{"formula": "amorphous SiBCN with 8 at.% H (Si28B24N54C8H10 model)", "case": "reaction B-N + H2O → B-OH + H-N of one molecule with one B-N bond, at one 1.43 Å bond picked as typical, with the attacked B bonded to 3 N, and the leaving N to 3 B at angles of 111° and 123° to the bond, with the molecule beside it, before it reacts", "xc": "r2SCAN+rVV10", "remark": "the glass is a bond-switching model", "internuclear distance r between the attacked boron and the leaving nitrogen [Å]": 1.43, "B–O distance (attacked atom to the molecule's O) [Å]": 3.61, "O–H distance (O from the molecule, H the transferred atom) [Å]": 0.97, "r(leaving N···transferred H) [Å]": 4.04}